formula; theory; atomic volume [Å³/atom]
orthorhombic antiperovskite Ba₃GeO; r2SCAN+rVV10; 30.5